According to RPBE on r2SCAN+rVV10 geometries, the TiN/o-ZrO<sub>2</sub>/TiN stack in short circuit ((001)-oriented Pca2_1 film, Ti-terminated (111) electrodes) (8 cation planes thick, rock-salt TiN strained to fit the film, abrupt single-domain model, polarization counted from cubic fluorite, with 1/2 O removed and 1/2 N added for each outermost cation at its top interface, polarized away from the top interface) (remark: the same calculation in HSE06 missed its lab check; a band edge is near the Fermi level in r2SCAN+rVV10, so carriers may spill into the film; electrons in the film probably pin an interface's barrier) has an n-type SBH (polarization away from the interface) of 0.85 eV, an electron barrier Φ<sub>e</sub> at the interface with positive bound polarization charge of 0.21 eV, a p-type SBH (polarization away from the interface) of 3.11 eV and a hole barrier Φ<sub>h</sub> at the interface with positive bound polarization charge of 3.76 eV.
At the r2SCAN+rVV10 level, polar o-phase (Pca21) Hf<sub>0.5</sub>Zr<sub>0.5</sub>O<sub>2</sub>(001) with TiN(110) top and bottom contacts shorted together (cation-ordered monodomain film of 8 cation layers, rocksalt TiN electrodes strained to the film lattice, sharp interfaces, P relative to cubic fluorite) (remark: the same calculation in HSE06 missed its lab check) shows an electron barrier Φ<sub>e</sub> at the interface with positive bound polarization charge of 0.58 eV.